DFT results

1. monoclinic InGa<sub>2</sub>AlO<sub>6</sub> [Cm], +2% (010) biaxial strain: MACE-MPA-0 (machine-learned potential) E<sub>strain</sub> 7.830 meV per atom, mean in-plane stress σ<sub>∥</sub> (positive = tensile) 5.284 GPa
2. MgCd2ZnO4 [P3m1], -3% biaxial strain in the (0001) plane: PBEsol ε<sub>zz</sub> (z normal to the (0001) plane) 2.810 %
3. tetragonal FeGa<sub>2</sub>Te<sub>4</sub> [P-42m], +1% (001) biaxial strain: MACE-MPA-0 (machine-learned potential) volume per atom 31.5 Å³ per atom
4. monoclinic HfPtSe<sub>4</sub> [P2/m], -0.5% (100) biaxial strain: rVV10 (remark: doubtful: the gap is so narrow that the bands may be crossed or inverted) calculated lowest direct bandgap 0.474 eV